Calculated properties

Q: What does HSE06 ΔSCF on r2SCAN+rVV10 geometries give for a Ti atom (in C4H13N2OTi; bonded to O and 2 N, and to 2 O of the surface) of the adsorbed product of the step O-Ti(NMe2)3* + H2O → O-Ti(NMe2)2(OH)* + HNMe2 (earlier: Ti(NMe2)4 binds at O-H and loses NMe2 as HNMe2) on hydroxylated hexagonal La2O3(0001), with 10.0 OH per nm² (coverage 0.83 per nm²) (remark: its lab check passed, but had no case like this; one of several forms of this termination; the surface is metastable, as it has a lower form; its calibration, in a metal, may not carry over; the product may have lower forms; a little less sure, as it converged slowly; less sure for a transition metal in a compound)?
A: The Ti 2p3/2 BE (vs. E_vac of the adsorbate-free surface, one-point calibration to experiment) is 459.95 eV.